Computed values

WC predicts that Pb2CuWO6 (C2/m) has a net magnetization of 0.00 μB per atom. PBEsol+SOC gives EuAu3Ga (I4mm, No. 107) a net magnetization of 1.37 μB per atom.